First-principles data

Sc3TaO7 (Cm, #8), temperature: 300
functional: HSE06
phonon thermal conductivity along c at 300 K from Boltzmann transport calculations with the HSE06 hybrid functional: 2.03 W m⁻¹ K⁻¹

Al2SiO5 (C2/c), temperature: 300
functional: HSE06
phonon thermal conductivity along c at 300 K from Boltzmann transport calculations with the HSE06 hybrid functional: 17.70 W m⁻¹ K⁻¹
experiment: Al2SiO5 (sillimanite, Pnma): thermal conductivity = 9.11 W/(m K) (298 K)

Cs2Cd3Te4 (Ibam, #72), temperature: 300
functional: HSE06
phonon thermal conductivity along c at 300 K from Boltzmann transport calculations with the HSE06 hybrid functional: 0.23 W m⁻¹ K⁻¹

ZnGa2GeP4 (I-42m, #121), temperature: 300
functional: HSE06
phonon thermal conductivity along c at 300 K from Boltzmann transport calculations with the HSE06 hybrid functional: 56.52 W m⁻¹ K⁻¹

Al2Ti2GeO9 (C2/c), temperature: 300
functional: HSE06
phonon thermal conductivity along c at 300 K from Boltzmann transport calculations with the HSE06 hybrid functional: 6.20 W m⁻¹ K⁻¹

MgZnS2 (P-4m2, #115), temperature: 300
functional: HSE06
phonon thermal conductivity along c at 300 K from Boltzmann transport calculations with the HSE06 hybrid functional: 14.99 W m⁻¹ K⁻¹

AlVO4 (Cmm2, #35), temperature: 300
functional: HSE06
phonon thermal conductivity along c at 300 K from Boltzmann transport calculations with the HSE06 hybrid functional: 15.31 W m⁻¹ K⁻¹

KNa5AlAs3 (P-1, #2), temperature: 300
functional: HSE06
phonon thermal conductivity along c at 300 K from Boltzmann transport calculations with the HSE06 hybrid functional: 0.52 W m⁻¹ K⁻¹

KYF4 (P4/mmm, #123), temperature: 300
functional: HSE06
phonon thermal conductivity along c at 300 K from Boltzmann transport calculations with the HSE06 hybrid functional: 2.53 W m⁻¹ K⁻¹

KBiO3 (Cmcm), temperature: 300
functional: HSE06
phonon thermal conductivity along c at 300 K from Boltzmann transport calculations with the HSE06 hybrid functional: 9.76 W m⁻¹ K⁻¹

Cs3RbHf2O6 (Ama2, #40), temperature: 300
functional: HSE06
phonon thermal conductivity along c at 300 K from Boltzmann transport calculations with the HSE06 hybrid functional: 0.63 W m⁻¹ K⁻¹

PtGeO4 (Fdd2), temperature: 300
functional: HSE06
phonon thermal conductivity along c at 300 K from Boltzmann transport calculations with the HSE06 hybrid functional: 53.66 W m⁻¹ K⁻¹

GeSiO4 (Cmmm, #65), temperature: 300
functional: HSE06
phonon thermal conductivity along c at 300 K from Boltzmann transport calculations with the HSE06 hybrid functional: 70.44 W m⁻¹ K⁻¹

Na4Cu6O5 (P31c, #159), temperature: 300
functional: HSE06
phonon thermal conductivity along c at 300 K from Boltzmann transport calculations with the HSE06 hybrid functional: 1.00 W m⁻¹ K⁻¹

Pd2TiO6 (P21/m, #11), temperature: 300
functional: HSE06
phonon thermal conductivity along c at 300 K from Boltzmann transport calculations with the HSE06 hybrid functional: 8.96 W m⁻¹ K⁻¹

TlCuCd2Sb2Se6 (I-42m, #121), temperature: 300
functional: HSE06
phonon thermal conductivity along c at 300 K from Boltzmann transport calculations with the HSE06 hybrid functional: 0.28 W m⁻¹ K⁻¹